Computed values

Q: What does DFT (r2SCAN) give for the Cd_Ga defect in α-GaN (q = -1)?
A: The on-site force constant of Cd (softest direction) is 12.8 eV/Å², the on-site force constant of Cd (intermediate direction) is 12.8 eV/Å² and the on-site force constant of Cd (stiffest direction) is 12.9 eV/Å².

Q: What does hybrid DFT (HSE06) give for the Cd_Si defect in 3C-SiC (charge state +1, 3 unpaired electrons) (remark: from a small supercell, whose images affect the defect strongly)?
A: The on-site force constant of Cd (softest direction) is 12.4 eV/Å², the on-site force constant of Cd (intermediate direction) is 12.8 eV/Å² and the on-site force constant of Cd (stiffest direction) is 12.8 eV/Å².